{"compound": "zinc cadmium mercury sulfide (ZnCdHg2S4)", "space_group": "Pm", "system": "superlattice, 2/2 stacking", "method": "PW91", "electron effective mass [m_e]": 0.07}
{"compound": "indium aluminum arsenide (InAlAs2)", "space_group": "R3m", "method": "PBE", "electron effective mass [m_e]": 0.03}
{"compound": "W4S4Se3Te", "space_group": "Pm", "method": "LDA", "electron effective mass [m_e]": 0.47}
{"compound": "lithium niobium bismuth oxide (Li2NbBiO6)", "space_group": "R32", "system": "superlattice, 2/2 stacking", "method": "PW91", "electron effective mass [m_e]": 0.58}